First-principles data

In2O3 (amorphous), reaction In-O + HF → In-F + H-O of one molecule with one In-O bond, at one 2.24 Å bond picked for a low transition state, with the attacked In bonded to 5 O, and the leaving O to 4 In at angles of 97°, 101° and 135° to the bond, in the product / r2SCAN+rVV10 (remark: a learned potential made the glass; other bonds change too; the molecule falls apart with no barrier) / net charge on the attacked In by Bader partitioning: 1.95 e / q_Bader(leaving O): -1.32 e / net Bader charge on the reacting molecule's F: -0.79 e / atoms-in-molecules (AIM) net charge of the transferred hydrogen: 0.66 e